Simulation summary

Compound; Case; Method; Remark; Reactant adsorption energy (negative if bound) [eV]; Energy change on going from the separated reactants to the product [eV]
H-covered Si(110) surface, apart from the reacting sites; reaction PH3(g) → PH2* + H* (dissociative adsorption) at two top atoms that face each other across a trough (bare Si and bare Si), 1.25 nm² cell; rev-vdW-DF2//r2SCAN+rVV10; not checked against measurements; -1.04; -2.48